Simulation summary

NaCl-type PaAs | isotropic Eliashberg theory in PBEsol, with spin-orbit coupling | isotropic Eliashberg T<sub>c</sub> with SOC: 0.0 K
AuCu3-type LaBi<sub>3</sub> | isotropic Eliashberg theory in PBEsol, with spin-orbit coupling | isotropic Eliashberg T<sub>c</sub> with SOC: 4.9 K
Li1 Lu1 Tl2 in P4/mmm, No. 123 | isotropic Eliashberg theory in PBEsol, with spin-orbit coupling | isotropic Eliashberg T<sub>c</sub> with SOC: 0.4 K
LiPb3 in Pm-3m | isotropic Eliashberg theory in PBEsol, with spin-orbit coupling | isotropic Eliashberg T<sub>c</sub> with SOC: 5.9 K
BaPtSb in P-6m2 | isotropic Eliashberg theory in PBEsol, with spin-orbit coupling | isotropic Eliashberg T<sub>c</sub> with SOC: 3.5 K
Ra2Mg in I4/mmm | isotropic Eliashberg theory in PBEsol, with spin-orbit coupling | isotropic Eliashberg T<sub>c</sub> with SOC: 0.0 K